Simulation summary

## Zr6Zn6N [Fd-3m]
r2SCAN results
electric field gradient Vzz at Zr: 8.03 ×10²¹ V/m²
(Vxx − Vyy)/Vzz at the Zr site: 0.36
magnitude of e²qQ/h at the Zr site: 34.2 MHz
maximum zirconium nuclear quadrupole resonance (NQR) frequency: 10.0 MHz
electric field gradient Vzz at N: 0.00 ×10²¹ V/m²

## ScHfInAl [P4mm]
r2SCAN results
electric field gradient Vzz at Sc: 0.35 ×10²¹ V/m²
(Vxx − Vyy)/Vzz at the Sc site: 0.00
magnitude of e²qQ/h at the Sc site: 1.88 MHz
maximum scandium nuclear quadrupole resonance (NQR) frequency: 0.404 MHz
electric field gradient Vzz at Hf: 11.2 ×10²¹ V/m²
(Vxx − Vyy)/Vzz at the Hf site: 0.00

## C10H4I2 [P21/c]
r²SCAN+rVV10 results
electric field gradient Vzz at I: 132 ×10²¹ V/m²
(Vxx − Vyy)/Vzz at the I site: 0.02
magnitude of e²qQ/h at the I site: 2191 MHz
maximum iodine nuclear quadrupole resonance (NQR) frequency: 657 MHz

## SrNi2(PO4)2 [R-3]
r²SCAN+U results
electric field gradient Vzz at Sr: 4.92 ×10²¹ V/m²
(Vxx − Vyy)/Vzz at the Sr site: 0.00
magnitude of e²qQ/h at the Sr site: 36.3 MHz
maximum strontium nuclear quadrupole resonance (NQR) frequency: 6.04 MHz
electric field gradient Vzz at Ni: 0.18 ×10²¹ V/m²
(Vxx − Vyy)/Vzz at the Ni site: 0.00

## Cr3GaCN [P-3m1]
r2SCAN results
electric field gradient Vzz at Ga: -12.5 ×10²¹ V/m²
(Vxx − Vyy)/Vzz at the Ga site: 0.19
magnitude of e²qQ/h at the Ga site: 51.7 MHz
maximum gallium nuclear quadrupole resonance (NQR) frequency: 26.0 MHz
electric field gradient Vzz at C: 0.31 ×10²¹ V/m²
(Vxx − Vyy)/Vzz at the C site: 0.52

## MgCoSi [Pnma]
r2SCAN results
electric field gradient Vzz at Mg: -1.15 ×10²¹ V/m²
(Vxx − Vyy)/Vzz at the Mg site: 0.33
magnitude of e²qQ/h at the Mg site: 5.54 MHz
maximum magnesium nuclear quadrupole resonance (NQR) frequency: 1.63 MHz
electric field gradient Vzz at Co: -2.05 ×10²¹ V/m²
(Vxx − Vyy)/Vzz at the Co site: 0.86

## TlAgVI6 [C2]
r²SCAN+U+rVV10 results
electric field gradient Vzz at Tl: 3.96 ×10²¹ V/m²
(Vxx − Vyy)/Vzz at the Tl site: 0.76
electric field gradient Vzz at Ag: -1.48 ×10²¹ V/m²
(Vxx − Vyy)/Vzz at the Ag site: 0.09
electric field gradient Vzz at V: -7.32 ×10²¹ V/m²
(Vxx − Vyy)/Vzz at the V site: 0.15

## NaLiZn2H6 [C2/c]
r2SCAN results
electric field gradient Vzz at Na: 0.47 ×10²¹ V/m²
(Vxx − Vyy)/Vzz at the Na site: 0.45
magnitude of e²qQ/h at the Na site: 1.19 MHz
maximum sodium nuclear quadrupole resonance (NQR) frequency: 0.613 MHz
electric field gradient Vzz at Li: -0.175 ×10²¹ V/m²
(Vxx − Vyy)/Vzz at the Li site: 0.24